C₄H₉NO₄Se in Pc by r²SCAN+D4 → volume 9.7 Å³ per atom
Sc6SeTe8 in P3m1, -1% biaxial strain in the (0001) plane by r²SCAN+rVV10 → volume 29.1 Å³ per atom
Mn₆GaGe in P6̄m2 by DFT-PBEsol → transverse speed of sound in a polycrystal 2.174 km/s, elastic Debye temperature 325.8 K
LaLuP₂ in P4/mmm, P2/m chemical order, 67% hetero-pairs by WC → density of states within about 0.4 eV of the Fermi level 0.161 states/eV per atom